rev-vdW-DF2 run on reaction MoF6* + H* → MoF5* + HF* on Si-terminated tetragonal MoSi2(112) precovered with 7.3 H per nm², periodic surface cell of 1.24 square nanometres (remark: this method missed its lab check on clean surfaces' barriers; the surface itself rearranges; the layer rearranges into a higher form than its reference, and a lower one may exist; a ligand has nearly left the adsorbed molecule; a lower path, on which other bonds change too, may exist) finished: ΔE‡ from the separately adsorbed reactants = 2.28 eV
r²SCAN + Boltzmann transport with a constant mean free path run on LaOs₄B₄ (No. 86), r2SCAN lattice parameters and atomic positions (remark: this method missed its lab check) finished: ordinary low-field Hall coefficient RH for B ∥ a at 295 K (negative for electrons) = 4.05 ×10⁻¹⁰ m³/C, normal Hall coefficient at 295 K in a weak magnetic field parallel to c (negative for n-type conduction) = 2.31 ×10⁻¹⁰ m³/C, direction-averaged ordinary low-field Hall coefficient RH at 295 K (negative for electrons) = 3.47 ×10⁻¹⁰ m³/C
transition-state theory on optB88-vdW//r²SCAN+rVV10 run on amorphous SiO2 with 4.1 OH per nm², reaction Ru(C6H6)(chd) → Ru(C6H6)* + chd (Ru(C6H6)(chd) = (benzene)(1,3-cyclohexadiene)ruthenium) at a full inhibitor layer of (dimethylamino)trimethylsilane (bound by SiMe3(NMe2) + H* → SiC3H9* + C2H7N; 2.8 per nm²), 1.45 nm² cell, gas at 10 Pa (remark: not checked against measurements; a higher saddle may lie on the way; from a constrained structure, not a true saddle; one patch of a glass that a learned potential made; the constraint may raise the top; the slab has a lower form; the true top may be higher; with estimated vibrations) finished: Arrhenius activation energy at 250 °C, relative to the adsorbed state = 4.36 eV, log k (base 10, k in s⁻¹) for the surface reaction from the adsorbed state at 250 °C = -29.2, base-10 logarithm of the reactive sticking coefficient, 250 °C = -40.0
scalar-relativistic LDA run on Ti + Nb system (two neutral atoms in free space), zero of energy at infinitely separated atoms, lowest electronic state obtained (remark: not checked against measurements) finished: pair interaction energy at an interatomic distance of 0.6 Å = 871.2 eV, pair interaction energy at an interatomic distance of 0.7 Å = 514.1 eV, pair interaction energy at an interatomic distance of 0.8 Å = 297.5 eV, pair interaction energy at an interatomic distance of 0.9 Å = 173.7 eV, pair interaction energy at an interatomic distance of 1 Å = 104.0 eV, pair interaction energy at an interatomic distance of 1.1 Å = 61.15 eV
PBEsol on r²SCAN+rVV10 geometries run on unsupported (001) nanosheet comprising 6 cationic layers of t-Hf₀.₅Zr₀.₅O₂ (P42/nmc), indexing cell: 3.6 × 3.6 × 5.2 Å, cation order: alternating Hf/Zr planes, H₂O coverage: 4 per 26 Å² cell on each face (remark: not checked against measurements; the film left that phase as it relaxed, and what it became depends on the search) finished: slab energy in excess of the bulk crystal and free H₂O at 0 K, divided by the total area of both surfaces = -1.290 J/m2, energy above the monoclinic bulk (space group P21/c), with H₂O referenced to the free molecule at 0 K = -237.3 meV per cation
r2SCAN meta-GGA run on interstitial H in non-crystalline Ga₂O₃, q = +1, H attached to an O that binds Ga at 1.88 Å and 1.94 Å, with the second-nearest O 1.94 Å from H (remark: a learned potential made the glass; this method's wavenumbers just missed their lab check) finished: calculated harmonic O-H stretch frequency = 3538 cm⁻¹, O–H distance = 0.976 angstrom, net charge on H by Bader partitioning = 0.62 e
RPBE on r²SCAN+rVV10 geometries run on In adatom on free-standing graphene with a divacancy having 4 edge C atoms substituted by N (remark: the same calculation in r2SCAN+rVV10 missed its lab check) finished: binding strength at the deepest site, measured from the isolated atom (positive if bound) = 2.89 eV, transition-state energy for penetration relative to the free atom = -1.23 eV, energy at the global minimum site vs. adatom on the pristine sheet = -2.52 eV, energy difference between the penetration transition state and an adatom on the pristine sheet, positive if the transition state is higher = -0.86 eV
transition-state theory on r²SCAN+rVV10 run on clean copper (111) surface, tricarbonyl(trimethylenemethane)ruthenium adsorbed on a full inhibitor layer of butylphosphonic acid (bound by BuPO3H2 → PC4H10O3* + ½ H2; 5.4 per nm²), less one molecule per cell,, 1.48 nm² surface unit cell, gas-phase pressure of 10 Pa (remark: not checked against measurements; the reference layer relaxed to a lower form; with estimated vibrations) finished: log10 θeq of the intact molecule at 250 °C, neglecting reactions = -10.0